Relaxed structures from a DFT study of interstitial Cl near the interface of HfO2/SiO2 on Si(001) (model 2)

They can include metastable forms and reference structures, such as a clean host or a free molecule. Learned potentials proposed many of the starting structures, and made any amorphous part.

A periodic cell (ClH8Hf66O260Si244, net moment 1 μB), relaxed in HSE06:
579
Lattice="10.8885 10.8885 0 -10.8885 10.8885 0 -0.2638 -0.329 39.0348" pbc="T T T"
Si -6.819 13.918 0.084
O -2.922 7.969 0.21
O 7.954 7.998 0.213
O 2.747 8.084 0.26
O 2.734 18.941 0.284
O 2.686 13.461 0.373
O 2.538 2.72 0.508
Si 1.665 6.908 0.601
Si -1.832 9.139 0.566
Si 9.026 9.182 0.573
Si 1.645 17.77 0.619
Si -1.924 3.439 0.745
Si -4.049 6.879 0.68
Si 6.84 6.897 0.687
Si -7.047 9.175 0.739
Si 1.599 12.308 0.747
Si -3.451 12.457 0.689
Si 7.358 12.513 0.658
Si -1.889 14.311 0.749
Si 3.853 9.194 0.751
Si -9.355 12.333 0.77
Si 3.76 14.599 0.82
Si -0.094 8.006 1.758
Si -5.379 13.325 1.818
Si -0.115 18.907 1.75
Si -2.865 5.24 1.924
Si 5.472 13.403 1.877
Si -2.858 16.127 1.896
Si -0.146 2.533 1.996
Si -8.222 10.725 2.025
Si -0.092 13.412 1.979
Si 2.589 5.393 2.116
Si -5.519 8.03 2.086
Si 5.37 8.039 2.098
Si -2.735 10.708 2.07
Si 2.68 10.723 2.057
Si 8.093 10.76 2.058
Si 2.624 16.195 2.085
Si -1.411 6.621 3.206
Si -1.429 17.518 3.201
Si 1.235 3.933 3.322
Si 1.221 9.34 3.272
Si -6.786 12.069 3.291
Si 4.101 12.085 3.324
Si -4.231 14.819 3.272
Si 6.697 14.805 3.335
Si 1.217 20.229 3.259
Si 4.023 6.651 3.424
Si -4.173 9.415 3.402
Si 6.7 9.436 3.41
Si -1.349 12.03 3.404
Si 9.506 12.032 3.416
Si 1.219 14.826 3.358
Si 4.028 17.516 3.411
Si -2.762 7.984 4.634
Si -2.816 13.443 4.625
Si -8.204 13.452 4.615
Si 2.674 13.457 4.646
Si -2.772 18.885 4.63
Si -0.104 5.299 4.674
Si 2.603 8.026 4.682
Si -0.034 10.673 4.746
Si 8.093 13.444 4.679
Si -5.527 16.139 4.721
Si 5.367 16.137 4.737
Si -0.129 16.196 4.678
Si 2.602 18.899 4.659
Si -0.042 21.56 4.733
Si -5.531 10.742 4.752
Si 5.352 10.753 4.777
Si -1.448 3.926 6.038
Si -4.133 6.635 6.022
Si 1.269 6.643 6.032
Si -6.923 9.358 6.042
Si -9.549 12.078 6.006
Si -4.146 12.108 6.048
Si 1.336 12.077 6.028
Si -1.477 14.809 6.016
Si -4.14 17.525 6.013
Si 1.263 17.533 6.028
Si -1.435 9.329 6.058
Si 3.963 9.371 6.067
Si 6.742 12.111 6.075
Si -6.896 14.793 6.058
Si 3.993 14.797 6.074
Si -1.436 20.219 6.056
Si -0.069 13.441 7.347
Si -0.05 2.548 7.354
Si -2.801 5.282 7.405
Si 2.63 5.286 7.394
Si -5.531 7.985 7.368
Si -0.074 7.981 7.418
Si 5.356 7.984 7.372
Si -8.247 10.725 7.415
Si -2.803 10.72 7.39
Si 2.64 10.733 7.439
Si 8.089 10.716 7.401
Si -5.505 13.454 7.413
Si 5.382 13.459 7.431
Si -2.81 16.171 7.396
Si 2.624 16.18 7.397
Si -0.076 18.871 7.416
Si 1.279 3.914 8.74
Si -4.171 9.341 8.731
Si 6.719 9.337 8.736
Si -6.864 12.077 8.744
Si -1.429 12.09 8.726
Si 9.468 12.089 8.729
Si 1.267 14.805 8.735
Si -1.443 6.628 8.764
Si 3.998 6.641 8.761
Si 1.273 9.353 8.775
Si 4.024 12.083 8.761
Si -4.154 14.827 8.779
Si 6.74 14.829 8.787
Si -1.446 17.514 8.758
Si 3.996 17.533 8.761
Si 1.275 20.244 8.768
Si -2.74 2.587 10.117
Si -0.097 5.256 10.107
Si -2.811 7.988 10.109
Si 2.645 8.007 10.144
Si -5.52 10.7 10.087
Si -0.129 10.694 10.101
Si 5.371 10.699 10.092
Si -8.22 13.453 10.076
Si -2.745 13.476 10.114
Si 2.659 13.459 10.079
Si -0.102 16.146 10.107
Si -5.531 16.177 10.132
Si 5.357 16.181 10.133
Si -2.81 18.872 10.11
Si 2.644 18.899 10.142
Si -0.124 21.581 10.101
Si -9.617 12.078 11.356
Si -4.121 12.065 11.377
Si 1.267 12.078 11.357
Si 6.771 12.064 11.378
Si 1.234 17.515 11.449
Si -4.157 6.644 11.492
Si 1.235 6.625 11.451
Si -1.489 9.344 11.502
Si -6.863 9.378 11.499
Si 4.026 9.375 11.501
Si -6.869 14.789 11.478
Si 4.016 14.794 11.477
Si -4.156 17.529 11.492
Si -1.486 20.23 11.501
Si -1.407 3.942 11.555
Si -1.411 14.831 11.554
Si 5.45 13.387 12.749
Si 0.029 2.516 12.805
Si 2.608 5.273 12.783
Si -0.144 7.947 12.849
Si -2.853 10.748 12.833
Si 8.038 10.746 12.833
Si -8.299 10.776 12.752
Si 2.588 10.776 12.75
Si -5.437 13.386 12.753
Si 0.025 13.405 12.805
Si 2.606 16.165 12.783
Si -0.143 18.835 12.85
Si -2.835 5.299 12.915
Si -5.465 8.036 12.866
Si 5.424 8.034 12.866
Si -2.836 16.186 12.917
Si -1.392 1.183 14.107
Si 4.006 6.625 14.088
Si 1.264 9.363 14.079
Si -6.913 12.14 14.075
Si -1.394 12.073 14.108
Si 3.975 12.14 14.073
Si 4.006 17.515 14.088
Si 1.265 20.251 14.08
Si 1.384 3.846 14.222
Si -4.152 14.703 14.227
Si 1.383 14.735 14.22
Si 6.736 14.703 14.224
Si -1.539 6.693 14.345
Si -4.222 9.483 14.309
Si 6.668 9.482 14.308
Si -1.539 17.581 14.345
Si -5.923 15.783 15.303
Si 4.965 15.783 15.301
Si -0.342 4.933 15.366
Si -8.08 8.173 15.361
Si 2.807 8.172 15.359
Si -0.234 10.539 15.425
Si -7.491 14.001 15.412
Si 3.398 14 15.41
Si -0.342 15.82 15.367
Si -0.233 21.427 15.426
Si -2.502 2.664 15.534
Si -6.01 10.543 15.528
Si 4.879 10.542 15.525
Si -2.503 13.553 15.536
Si -2.602 8.465 15.684
Si 8.287 8.464 15.684
O -1.458 3.864 15.891
O -7.015 9.299 15.887
O 3.874 9.299 15.884
O -1.457 14.752 15.893
O -1.352 9.469 15.996
O -1.352 20.358 15.996
O 2.083 7.48 16.639
H -10.471 11.171 16.606
H 0.417 11.172 16.605
O 2.083 18.369 16.64
H 5.272 5.245 16.719
O 0.444 5.354 16.706
H 5.272 16.133 16.716
O 0.445 16.242 16.706
O -2.833 12.79 16.938
O 8.056 12.79 16.935
O -5.831 11.288 16.975
O 5.058 11.288 16.973
O -7.092 13.594 16.982
O 3.797 13.593 16.979
O -3.317 8.326 17.17
O 7.571 8.326 17.17
Si 1.187 6.486 17.52
Si 1.187 17.374 17.521
Si -6.239 12.568 17.896
Si 4.65 12.568 17.893
O 0.02 7.358 18.21
O 0.019 18.246 18.209
Si -3.278 12.347 18.433
Si 7.612 12.348 18.431
O 2.132 5.638 18.533
O -3.309 10.71 18.497
O 7.58 10.71 18.495
O 2.131 16.527 18.534
Si -3.311 9.1 18.602
Si 7.578 9.1 18.602
O -4.803 12.948 18.587
O 6.086 12.948 18.585
O -6.984 7.419 19.076
O 3.907 7.417 19.076
O -7.296 12.372 19.137
O 3.594 12.371 19.135
O -2.006 8.594 19.428
O 4.135 9.95 19.392
O -6.751 9.952 19.394
O -2.006 19.482 19.428
O -2.241 2.027 19.545
O -4.571 8.546 19.492
O 6.318 8.547 19.491
O -2.243 12.915 19.547
Si -0.548 7.899 19.606
Si -0.548 18.787 19.605
Si 3.071 6.182 19.712
Si 3.07 17.072 19.712
Si -6.142 8.543 19.871
Si 4.746 8.542 19.87
Si -7.262 11.213 20.232
Si 3.626 11.212 20.23
O 4.166 5.156 20.265
O 0.564 8.779 20.307
O 4.167 16.047 20.263
O 0.563 19.667 20.306
O -0.422 3.796 20.576
O -0.93 6.597 20.561
O -0.423 14.683 20.579
O -0.93 17.484 20.56
Si -1.244 2.393 20.806
O -4.117 5.796 20.775
Si -1.245 13.28 20.808
O -4.119 16.686 20.773
O 2.019 6.573 20.91
O 2.019 17.461 20.911
O -0.16 1.148 20.998
O -8.67 10.775 20.952
O 2.218 10.776 20.951
O -0.162 12.035 20.998
Si -5.479 15.996 21.295
Si 5.41 15.997 21.295
O -6.648 8.372 21.42
O 4.241 8.372 21.42
O -6.307 11.559 21.472
O 4.582 11.557 21.47
Hf -2.635 6.711 21.689
Hf 1.953 8.51 21.726
O -5.317 14.45 21.686
O 5.568 14.45 21.684
Hf -2.636 17.6 21.687
Hf 1.952 19.398 21.727
Hf 0.238 5.24 21.826
O -3.905 10.473 21.756
O 6.984 10.472 21.754
Hf 0.236 16.129 21.827
Si -9.879 11.434 21.925
Si 1.009 11.434 21.924
O -2.113 2.439 22.182
O -2.113 13.326 22.184
O -1.798 8.655 22.266
O -1.798 19.541 22.265
Si -5.216 11.1 22.527
Si 5.674 11.099 22.525
O -4.078 7.947 22.639
O 6.811 7.947 22.639
Si -3.21 9.348 22.702
Si 7.68 9.348 22.701
O -10.212 10.021 22.701
O 0.678 10.02 22.702
O -1.698 5.447 22.794
O -5.816 5.749 22.806
O 5.073 5.749 22.806
O -1.7 16.336 22.793
O -9.236 12.477 22.93
O 1.65 12.478 22.93
O 0.572 7.362 22.981
O 0.57 18.25 22.982
O -0.011 3.724 23.08
O 2.025 5.024 23.134
O -0.014 14.615 23.083
O 2.024 15.913 23.135
O -7.974 8.182 23.526
O 2.917 8.182 23.526
O -4.841 12.37 23.474
O 6.048 12.37 23.472
Hf -5.973 7.722 23.633
Hf 4.917 7.722 23.634
Hf -5.486 14.424 23.622
Hf 5.4 14.423 23.621
O -5.531 9.967 23.672
O 5.36 9.967 23.672
Hf -1.778 3.323 23.924
Hf -1.78 14.211 23.927
Hf -0.506 8.856 24.042
Hf -0.508 19.744 24.043
Hf 1.611 3.194 24.132
O -2.824 10.016 24.123
O 8.069 10.016 24.12
Hf 1.609 14.082 24.132
O -3.693 3.98 24.276
O -7.211 13.707 24.326
O 3.675 13.706 24.325
O -3.693 14.868 24.281
Hf 1.96 6.562 24.476
Hf 1.958 17.45 24.477
O -1.929 7.717 24.979
O -1.93 18.606 24.982
O -0.133 2.412 25.213
O 3.817 6.553 25.188
Hf -4.215 11.282 25.243
Hf 6.676 11.282 25.241
O -0.135 13.299 25.215
O 3.815 17.442 25.188
O -4.747 7.515 25.286
O 6.143 7.515 25.288
O -2.625 12.744 25.272
O 8.265 12.745 25.27
O 0.653 5.226 25.369
O 0.054 10.245 25.439
O 0.653 16.114 25.372
O 0.054 21.132 25.439
O 0.657 7.825 25.615
O 0.655 18.712 25.617
O -1.795 4.482 25.909
O -5.668 15.265 25.865
O 5.218 15.264 25.863
O -1.795 15.37 25.913
Hf -0.914 6.338 26.131
O -5.064 12.855 26.146
O 5.825 12.854 26.142
Hf -0.915 17.226 26.134
O 2.041 3.332 26.151
O 2.039 14.217 26.151
Hf -1.083 0.832 26.299
Hf -1.086 11.72 26.301
Hf -3.717 3.602 26.399
Hf -3.373 8.561 26.426
Hf 7.518 8.561 26.429
Hf -6.965 13.641 26.426
Hf 3.922 13.639 26.425
Hf -3.716 14.489 26.406
O -5.186 10.043 26.453
O 5.706 10.042 26.453
O -2.681 10.491 26.562
O 8.21 10.492 26.561
Hf -5.719 6.297 26.769
Hf 5.172 6.296 26.77
Hf 0.22 3.705 27.03
Hf 0.218 14.591 27.031
O -7.798 8.799 27.234
O 3.092 8.798 27.236
Hf -9.697 9.417 27.179
Hf 1.195 9.423 27.175
O -7.543 11.873 27.278
O 3.344 11.869 27.273
O -4.047 5.23 27.534
O -1.914 7.56 27.478
O -4.048 16.116 27.542
O -1.915 18.446 27.482
O -1.154 2.322 27.689
O -1.158 13.209 27.691
O -4.598 7.773 27.831
O 6.291 7.771 27.832
O 0.069 0.06 27.893
O -0.199 5.536 27.871
O 0.066 10.947 27.895
O -0.201 16.421 27.875
Hf -6.405 10.132 28.141
Hf 4.487 10.131 28.14
O 3.833 6.211 28.264
O -3.66 13.685 28.316
O 7.233 13.686 28.307
O -7.015 14.401 28.332
O 3.868 14.395 28.331
O 3.83 17.098 28.263
O 1.11 2.725 28.541
O 0.745 7.997 28.479
O 1.108 13.609 28.542
O 0.743 18.877 28.482
O -4.431 10.126 29.084
O 6.462 10.124 29.084
O -8.58 10.019 29.213
O 2.317 10.033 29.212
Hf -7.991 12.796 29.186
Hf 2.895 12.786 29.184
Hf -0.969 7.114 29.301
Hf 2.72 7.727 29.284
Hf -0.969 17.993 29.307
Hf 2.717 18.613 29.29
O -6.287 11.729 29.447
O 4.609 11.732 29.439
Hf -0.375 1.377 29.458
Hf -3.725 4.493 29.524
Hf -0.377 12.265 29.46
Hf -3.725 15.377 29.535
O -6.425 8.614 29.639
O 4.466 8.615 29.64
Hf -4.29 12.162 29.591
Hf 6.607 12.162 29.581
O -2.278 11.657 29.668
O 8.615 11.653 29.66
O -2.023 5.444 29.766
O -2.02 16.321 29.773
Hf -4.476 8.137 29.864
Hf 6.416 8.137 29.864
Hf 4.133 4.795 30.023
O -4.956 6.035 29.992
O 5.935 6.036 29.999
Hf 4.13 15.679 30.02
O -2.34 8.428 30.077
O -2.339 19.313 30.077
O -5.243 14.092 30.279
O 5.65 14.092 30.267
O 2.719 6.052 30.537
O -9.379 12.138 30.498
O 1.506 12.138 30.5
O 2.714 16.936 30.538
O 2.895 3.287 30.819
O -0.387 10.486 30.819
O 10.499 10.487 30.818
O 2.895 14.169 30.818
O -0.394 2.841 31.047
O -0.164 6.424 31.006
O -0.173 17.312 31.02
O 1.806 8.228 31.102
O -0.397 13.728 31.052
O 1.8 19.112 31.111
Hf -9.261 10.193 31.2
Hf 1.633 10.195 31.204
Hf -2.367 10.314 31.264
Hf 8.521 10.312 31.263
O -3.041 3.791 31.364
O -3.049 14.682 31.382
O -3.892 11.995 31.527
O 7.003 11.991 31.518
Hf -1.194 4.707 31.58
Hf -1.198 15.592 31.596
O -4.107 9.172 31.678
O 6.784 9.161 31.684
Hf 1.381 2.726 32.031
Hf 1.381 13.613 32.032
O -7.516 10.378 32.076
O 3.378 10.382 32.083
O 4.954 15.649 32.143
O -5.934 15.649 32.157
Hf 1.543 6.526 32.263
Hf -4.759 13.769 32.337
Hf 6.139 13.768 32.32
Hf 1.541 17.411 32.272
O 0.792 4.579 32.493
O 0.791 15.463 32.499
O -5.541 7.443 32.643
O 5.351 7.437 32.669
O -9.751 11.646 32.927
O 1.148 11.639 32.927
O -6.231 12.521 32.864
O 4.673 12.523 32.862
Si -4.712 8.748 33.135
Si 6.182 8.745 33.145
Si -6.152 6.015 33.179
Si 4.73 6.011 33.198
O -2.044 10.349 33.237
O 8.853 10.338 33.236
O -1.886 5.364 33.29
Si -6.7 11.044 33.282
Si 4.201 11.049 33.284
O -1.891 16.232 33.314
O 3.161 6.223 33.383
O 3.169 17.111 33.38
O 0.568 7.597 33.601
O 0.562 18.455 33.627
O -5.565 9.976 33.745
O 5.333 9.979 33.748
O -3.497 8.438 34.168
O 7.396 8.437 34.18
O -4.378 14.202 34.22
O 6.555 14.214 34.187
O 1.597 2.633 34.4
Si -9.209 11.828 34.444
Si 1.692 11.823 34.442
O 1.586 13.514 34.401
O -5.279 5.763 34.503
O 5.582 5.751 34.535
Si -2.348 9.535 34.604
Si 8.547 9.535 34.609
O -7.726 11.244 34.562
O 3.182 11.263 34.569
Si -1.649 5.144 34.858
Si -1.664 16.016 34.885
O -0.693 3.821 35.016
O -0.704 14.696 35.049
Si 0.025 7.646 35.1
Si 0.016 18.515 35.125
Si -4.494 4.542 35.211
O -0.981 8.908 35.221
Si -4.523 15.419 35.247
O -0.981 19.788 35.236
Si 0.804 3.579 35.541
O -0.865 6.368 35.529
Si 0.8 14.451 35.555
O -0.889 17.247 35.556
O -3.013 4.97 35.694
O -10.121 11.304 35.655
O 0.795 11.278 35.654
O -3.033 15.838 35.713
O 1.629 4.916 35.784
O 7.91 10.398 35.841
O 1.623 15.79 35.789
O -2.979 10.378 35.851
O 1.317 7.555 36.112
O 1.309 18.419 36.138
O 5.486 15.147 36.514
O -5.426 15.161 36.568
Si 1.913 6.188 36.763
Si 1.922 17.051 36.775
O 0.734 2.68 36.879
O 0.751 13.539 36.885
Si 0.24 1.141 37.014
O 3.528 6.202 36.961
Si 0.268 11.996 37.017
O 3.539 17.06 36.959
O -1.357 1.081 37.113
O -1.327 11.929 37.108
Si -2.495 10.826 37.321
Si 8.356 10.869 37.315
Cl -6.688 12.331 37.546
Si 4.664 5.228 37.593
Si 4.689 16.074 37.563
O 7.13 11.565 38.139
O 1.13 5.913 38.167
O -1.85 9.599 38.187
O 8.997 9.651 38.198
O -3.695 11.521 38.171
O 1.145 16.761 38.182
O 0.894 11.333 38.341
O -10.021 11.378 38.344
H -1.794 3.494 38.4
O -5.124 6.064 38.391
O 5.749 6.107 38.398
H -1.778 14.352 38.394
O 3.962 15.003 38.502
O 3.895 4.228 38.611
H -6.681 9.412 38.557
H 4.224 9.469 38.587
